Calculated properties

[DFT (PBEsol)] antifluorite Na2Se [Fm-3m], substitutional As on the Se site, 1/8 substitution: net spin moment of the cell = 1 μB, largest spin moment on one atom = 0.317 μB
[HSE06 hybrid DFT] Ac2FeN3 [Immm], substitutional O on the N site (next to 2 Fe), 1/18 substitution (remark: doubtful): net spin moment of the cell = 0.250 μB, largest spin moment on one atom = 2.843 μB
[r2SCAN meta-GGA] MnRh2In [Fm-3m], substitutional Pb on the In site, 1/8 substitution (remark: not the ground state; doubtful): net spin moment of the cell = 37.18 μB
[GAM] ordered ZnS0.8Te0.2 [I-4], neutral H in an interstitial position, calculated in a cell of 30 atoms: net spin moment of the cell = 1 μB, largest spin moment on one atom = 0.229 μB
[TASK] CdIn2O4 [I4_1/amd], substitutional Si on the O site, 1/16 substitution: net spin moment of the cell = 2 μB, largest spin moment on one atom = 0.501 μB
[BLYP] cubic BN, substitutional C on the N site, 1/27 substitution (remark: doubtful: the moment doesn't fit the electron count, so bands are partly filled on this k-mesh): net spin moment of the cell = 0.770 μB, largest spin moment on one atom = 0.110 μB
[HSE06 hybrid DFT] L21 Co2FeAl, substitutional Sb on the Fe site, 1/8 substitution: net spin moment of the cell = 37.15 μB, largest spin moment on one atom = 3.199 μB
[r²SCAN+rVV10] MgCd5S6 [R3], substitutional Sb on the S site (site 4 of 4), 4.17% Sb-doped: net spin moment of the cell = 1 μB, largest spin moment on one atom = 0.299 μB